| formula | symmetry | case | functional | strain energy [meV per atom] | average in-plane normal stress (+ tensile, − compressive) [GPa] |
|---|---|---|---|---|---|
| MgTi2TaO6 | R3 | +1.6% biaxial strain in the (0001) plane | PBEsol | 4.680 | 4.563 |